Au diffusion in bulk Cu
functional: PBEsol
remark: the same calculation in r2SCAN missed its lab check
energy of substitutional Au relative to the lowest-energy Au configuration there: 0.00 eV
excess energy of the Au_Cu–V_Cu defect complex over the most favorable Au state there: 1.10 eV